Task: estimate the HSE06 result for CsKNa2C4 (Pmm2, orthorhombic) (remark: doubtful: it includes the strain energy of another functional's geometry).
Answer: mixing enthalpy with respect to Pmmn KNaC2 and Pmmn CsNaC2 15.87 meV atom⁻¹